DFT results

With hybrid DFT (HSE06), we obtain for the O 1s photoelectron line of lead sesquioxide (Pb2O3) (P21/c, #14) an electron binding energy with the valence band edge Ev taken as zero of 526.89 eV.

With DFT (r2SCAN), we obtain for the S 2p photoelectron line of wurtz-stannite MgCu2SiS4 (reference: 2H-TaS2, in space group 194) an electron binding energy with the valence band edge Ev taken as zero of 162.30 eV, a BE shift of 1.49 eV, an initial-state term of the binding energy shift ΔEB of 0.63 eV and a final-state screening contribution to the chemical shift of 0.86 eV.